When ordered YSc0.5In0.5N2 (Cmmm) (-2% uniaxial strain along [010]) is calculated with DFT (r2SCAN), the cell volume per atom is 13.3 A^3/atom.
We ran DFT (r2SCAN) on hcp Cu and found that its D(E) averaged from about 0.2 eV below to about 0.2 eV above EF is 0.308 states/eV per atom, its avg. Fermi velocity vF is 10.48 10⁵ m/s, its isotropic shear modulus μ (Hill approximation) is 56.62 GPa, its Young's modulus (Voigt–Reuss–Hill average) is 152.1 GPa, its elastic tensor component C12 is 137.9 GPa and its elastic tensor component C13 is 100.0 GPa. Experiment gives Cu (Fm-3m) a shear modulus of 44 GPa (approximate). Experiment gives Cu (phase not stated) a Young's modulus of 117 GPa (polycrystal, 75 K, 99.98% Cu).
We ran hybrid DFT (HSE06) on PtAgCu2 (I4/mmm) (remark: doubtful: it includes the strain energy of another functional's geometry) and found that its formation energy is -0.09 eV per atom.
When MoTiSi2 (Pmm2) is calculated with r2SCAN+rVV10 (remark: without LO-TO splitting), the highest-frequency Γ mode without LO–TO splitting is 441 cm⁻¹.